Calculated properties

crystal & space group & case & functional & remark & E$_{f}$ [eV] \\
\hline
VTaNbC3 & P3m1 & neutral Ta-on-Nb antisite, 24-atom cell, from the pure elements & MS2 & doubtful: it includes the strain energy of another functional's geometry & -0.1 \\
TiPBr & P3m1, trigonal & neutral titanium vacancy (V$_{\mathrm{Ti}}$), supercell size: 27 atoms, reference: pure elements & PET-OMat-S (machine-learned potential) & doubtful: it includes the strain energy of another functional's geometry & 3.4 \\
ordered Ge$_{0.5}$Si$_{2.5}$N$_{4}$ & I-4, tetragonal & neutral silicon vacancy (V$_{\mathrm{Si}}$) (site 2 of 2), supercell size: 28 atoms, reference: pure elements & MACE-MPA-0+D3(BJ) (machine-learned potential) & - & 11.0 \\
Si$_{2}$CN$_{4}$ & Aea2, orthorhombic & neutral silicon vacancy (V$_{\mathrm{Si}}$), supercell size: 28 atoms, reference: pure elements & DFT-PBEsol & - & 12.1 \\
ordered Sn$_{0.8}$Ge$_{0.2}$Se$_{0.2}$Te$_{0.8}$ & Cm, monoclinic & neutral antisite germanium on the tin sublattice (Ge$_{\mathrm{Sn}}$) (site 4 of 4), supercell size: 30 atoms, reference: pure elements & PET-OMAD-S (machine-learned potential) & - & 0.4 \\
ordered Mg$_{0.5}$Zn$_{0.5}$O & Pmn2$_{1}$, orthorhombic & neutral zinc self-interstitial (Zn$_{\mathrm{i}}$), supercell size: 32 atoms, reference: pure elements & DFT-PBE & - & 3.6 \\
In$_{2}$Si$_{2}$O$_{7}$ & C2/m, monoclinic & neutral silicon vacancy (V$_{\mathrm{Si}}$), supercell size: 33 atoms, reference: pure elements & MACE-MPA-0+D3(BJ) (machine-learned potential) & - & 14.9 \\
ordered Sn$_{0.5}$Si$_{0.5}$O$_{2}$ & Cmmm, orthorhombic & neutral oxygen vacancy (V$_{\mathrm{O}}$) (next to 1 Si and 2 Sn), biaxially strained by +2% in the (001) plane (tetragonal {001}), cell of 24 atoms, relative to the elemental phases & DFT (LDA) & doubtful: it includes the strain energy of another functional's geometry & 3.8 \\